Calculated properties

Calculations on a primary knock-on oxygen atom in InGaZnO₄ (layered Ga/Zn-ordered phase, axes b < a < c, first shell 1 Ga and 3 In, N = 182, 0 K, initial velocity along [-0.05 1 0.05], 39° from the nearest neighbour bond, O atom 3.3 Å along the track at 0.5 Å impact parameter, one trajectory, recoil energy 15.7 eV) with r2SCAN molecular dynamics (remark: may be off, as a trajectory didn't conserve energy well) yield a kinetic energy of the struck atom (at 27.9 fs) of 4.07 eV, a kinetic energy of the struck atom (at 41.22 fs) of 1.15 eV, a kinetic energy of the struck atom (at 64.1 fs) of 1.01 eV, a kinetic energy of the struck atom (at 94.28 fs) of 0.30 eV, a kinetic energy of the struck atom (at 139.28 fs) of 0.50 eV and a kinetic energy of the struck atom (at 209.83 fs) of 0.32 eV.

Calculations on a primary knock-on aluminum atom in AlAs (F4̄3m, no. 216) (primary knock-on atom with 4 bonds to As, initial kinetic energy 9.95 eV, directed along [0.34 0.92 -1], 49° from head-on with a bonded neighbor, aimed 1.0 Å wide of the Al atom 3.9 Å ahead, one 144-atom simulation at 0 K) with r2SCAN molecular dynamics yield a kinetic energy of the struck atom (at 407.08 fs) of 0.15 eV and a kinetic energy of the struck atom (at 606.74 fs) of 0.07 eV.

Calculations on a primary knock-on selenium atom in WSe₂ (2H, 3-fold W-coordinated PKA, 150 atoms, T = 0 K, r2SCAN+rVV10 lattice constants, PKA direction [-1 0.24 0.76 0.03] at 38° to a bond, impact parameter 1.0 Å on the Se atom 3.1 Å ahead, one run, E_PKA = 27.1 eV) with r2SCAN molecular dynamics yield a kinetic energy of the struck atom (at 697.46 fs) of 0.28 eV and a kinetic energy of the struck atom (at 1042.46 fs) of 0.01 eV.

With r2SCAN molecular dynamics, we obtain for a primary knock-on silicon atom in Si₂N₂O (in sinoite (c < b < a), an atom bonded to 3 N and 1 O in a 200-atom cell at 0 K, recoiling along [0.15 0.22 -1], 48° off-bond, 0.8 Å from the N atom 3.1 Å ahead, one 61.6 eV recoil event) a kinetic energy of the struck atom (at 413.06 fs) of 0.17 eV and a kinetic energy of the struck atom (at 620.26 fs) of 0.18 eV.